First-principles data

crystal & space group & system & functional & remark & result \\
\hline
HfSiO4 & I41/amd & Co_{Hf}, spin-polarized, total moment 4 μB at charge state -1 and 3 μB at charge state -2 & hybrid DFT (HSE06) & - & charge-state transition level (2−/1−) referenced to the VBM 2.52 eV; charge-state transition level (2−/1−) under the CBM 4.72 eV \\
wurtzite AlN & P63mc & nearest-neighbor Ti_{Al}–Hf_{Al} pair, lowest-energy structure taken separately for each charge & DD-r2SCAN & the spin is unsure; not checked against measurements & charge-state transition level (1−/0) referenced to the VBM 5.55 eV; pressure coefficient of the (0/-1) transition level relative to the valence band maximum 14 meV/GPa; pressure dependence of the (0/-1) level depth below EC, d(EC − ET)/dP 29 meV/GPa \\
monoclinic HfO2 & - & nearest-neighbor Lu_{Hf}–Lu_{Hf} pair, spin-polarized, total moment 1 μB at charge state -1 and 0 μB at charge state -2, not the lowest-energy structure but a metastable one at charge state -1 & HISS & one charge is never the lowest (negative U); the pair isn't bound at some charges; this method missed its lab check & charge-state transition level (2−/1−) referenced to the VBM 1.22 eV; charge-state transition level (2−/1−) under the CBM 5.36 eV \\
HfZrO4 & Cmmm & Pt_{i} & G0W0@r2SCAN + r2SCAN relaxation energies & a lower state may be missing; spin-orbit coupling matters here, and is left out; less sure for a partly filled d or f shell; the carriers may be the host's own; a charge may not be stable; the host's gap may be too narrow; not converged with the cell's size; not checked against measurements & charge-state transition level (4−/2−) referenced to the VBM 5.16 eV \\
α-Al2O3 & - & C_{O}, spin-polarized, total moment 0 μB at charge state +6 and 1 μB at charge state +5, not the lowest-energy structure but a metastable one at charge state +5 & DFT (r2SCAN) & it has rearranged away from the named sites; one charge is never the lowest (negative U); the same atoms are lower as another defect; an unsure charge correction; this method missed its lab check & charge-state transition level (5+/6+) referenced to the VBM 1.73 eV; charge-state transition level (5+/6+) under the CBM 5.43 eV \\
an adatom of Pt on free-standing monolayer 1T-ZrSe2 & - & - & dielectric-dependent range-separated hybrid r2SCAN & such values missed their lab check & charge-state transition level (1−/0) referenced to the VBM 1.49 eV; charge-state transition level (1−/0) under the CBM 0.34 eV; ε(0/-1) − E_vac -5.01 eV \\
cubic GaAs & - & nearest-neighbor V_{As}–C_{As} pair, spin-polarized, total moment 0 μB at charge state 0 and 1 μB at charge state -1, not the lowest-energy structure but a metastable one at charge state 0 & HISS & one charge is never the lowest (negative U); this method missed its lab check & charge-state transition level (1−/0) referenced to the VBM 1.36 eV; charge-state transition level (1−/0) under the CBM 0.36 eV \\
Pb2ZrTiO6 & R3m & Nb_{Pb}, site 3a, first coordination shell 9 × O, average site–O distance 2.77 Å & G0W0@r2SCAN + r2SCAN relaxation energies & less sure for a partly filled d or f shell; a charge may not be stable; the host's gap is unsure; not converged with the cell's size; not checked against measurements & charge-state transition level (1−/0) referenced to the VBM 3.41 eV \\
wurtzite GaN & P63mc & nearest-neighbor S_{N}–Mn_{Ga} pair, spin-polarized, total moment 3 μB at charge state +2 and 4 μB at charge state +1 & DFT (r2SCAN) & the pair isn't bound at some charges; this method missed its lab check & charge-state transition level (1+/2+) referenced to the VBM 0.25 eV; charge-state transition level (1+/2+) under the CBM 2.12 eV \\
orthorhombic Sb2Se3 & - & vanadium on the antimony site, 4c site, 5-fold coordinated by selenium, average site–Se distance 2.84 Å & G0W0@r2SCAN + r2SCAN+rVV10 relaxation energies & less sure for a partly filled d or f shell; a charge may not be stable; not converged with the cell's size; not checked against measurements & charge-state transition level (1+/2+) referenced to the VBM 0.47 eV \\
bixbyite In2O3 & Ia-3 & Zn on In's site next to interstitial H, on the In site with 6 O neighbours at a mean 2.19 Å, net spin 1 μB at charge +1 and 0 μB at charge 0, in a metastable form at charge 0 & HISS & this method missed its lab check & charge-state transition level (0/1+) referenced to the VBM 1.03 eV; charge-state transition level (0/1+) under the CBM 2.52 eV \\
wurtzite ZnO & P63mc & C on O's site, net spin 3 μB at charge +1 and 2 μB at charge 0 & DFT (r2SCAN) & one charge is never the lowest (negative U); this method missed its lab check & charge-state transition level (0/1+) referenced to the VBM 0.50 eV; charge-state transition level (0/1+) under the CBM 0.76 eV \\
MgZn7Se8 & F-43m & interstitial Ti, an ordered alloy & DD-RSH-CAM & a lower state may be missing; less sure for a partly filled d or f shell; this method missed its lab check & charge-state transition level (1+/2+) referenced to the VBM 2.22 eV; charge-state transition level (1+/2+) under the CBM 0.98 eV \\
Zn2SnO4 & P4122 & interstitial Pd & DD-RSH-CAM & a lower state may be missing; less sure for a partly filled d or f shell; the host's gap may be too wide; this method missed its lab check & charge-state transition level (0/1+) referenced to the VBM 3.84 eV; charge-state transition level (0/1+) under the CBM 0.94 eV \\
diamond-cubic Ge & Fd-3m & C on Ge's site next to C on Ge's site, net spin 0 μB at charge -2 and 1 μB at charge -3, in a metastable form at charge -2 & DD-r2SCAN & the pair isn't bound at some charges & charge-state transition level (3−/2−) referenced to the VBM 0.56 eV; charge-state transition level (3−/2−) under the CBM 0.14 eV \\
4H-SiC & P63mc & Ga on Si's site next to interstitial H, in its lowest form at each charge & DFT (r2SCAN) & the pair may not be bound; its two charges lie on unlike sites or axes; not checked against measurements & charge-state transition level (2−/0) referenced to the VBM 2.15 eV; pressure coefficient of the (0/-2) transition level relative to the valence band maximum -1 meV/GPa; pressure dependence of the (0/-2) level depth below EC, d(EC − ET)/dP 3 meV/GPa \\
monoclinic ZrO2 & P21/c & Cu_{Zr}, spin-polarized, total moment 1 μB at charge state 0 and 0 μB at charge state -1 & HISS & the spin is unsure; this method missed its lab check & charge-state transition level (1−/0) referenced to the VBM 1.64 eV; charge-state transition level (1−/0) under the CBM 4.50 eV \\
rutile TiO2 & P42/mnm & Hg on Ti's site, net spin 1 μB at charge -1 and 0 μB at charge -2 & hybrid DFT (HSE06) & one charge is never the lowest (negative U); depends on the cell's size & charge-state transition level (2−/1−) referenced to the VBM 0.74 eV; charge-state transition level (2−/1−) under the CBM 2.68 eV \\
Cu2O & Pn-3m & C on Cu's site & hybrid DFT (HSE06) & spin-orbit coupling matters here, and is left out; a charge may not be stable & charge-state transition level (1+/2+) referenced to the VBM 0.18 eV; charge-state transition level (1+/2+) under the CBM 1.85 eV \\
Ga7AlAs8 & F-43m & interstitial C, an ordered alloy & DD-RSH-CAM & a lower state may be missing; spin-orbit coupling matters here, and is left out; this method missed its lab check & charge-state transition level (0/1+) referenced to the VBM 0.34 eV; charge-state transition level (0/1+) under the CBM 1.37 eV; charge-state transition level (1−/0) referenced to the VBM 1.05 eV; charge-state transition level (1−/0) under the CBM 0.66 eV \\
Mg3CdTe4 & P-43m & Sn_{Te}, ordered alloy & hybrid DFT (HSE06) & spin-orbit coupling matters here, and is left out; the host's gap may be too narrow & charge-state transition level (2−/1−) referenced to the VBM 2.41 eV; charge-state transition level (2−/1−) under the CBM 0.34 eV \\
Ga3AlP4 & P-43m & Sn_{Al}, ordered alloy & r2SCAN with HSE06 band edges + a hydrogenic model with r2SCAN's band mass & this method missed its lab check & charge-state transition level (0/1+) referenced to the VBM 2.25 eV; charge-state transition level (0/1+) under the CBM 0.04 eV \\
Br substitutional at the Te site of freestanding single-layer 2H-MoTe2 & - & - & hybrid DFT (HSE06) & a charge is only barely stable; such values missed their lab check & charge-state transition level (1−/0) referenced to the VBM 1.42 eV; charge-state transition level (1−/0) under the CBM 0.15 eV; ε(0/-1) − E_vac -3.79 eV \\
zinc-blende AlAs & F-43m & Cr on Al's site, net spin 2 μB at charge +1 and 3 μB at charge 0 & HISS & may be a broken-symmetry spin state; this method missed its lab check & charge-state transition level (0/1+) referenced to the VBM 0.33 eV; charge-state transition level (0/1+) under the CBM 2.05 eV \\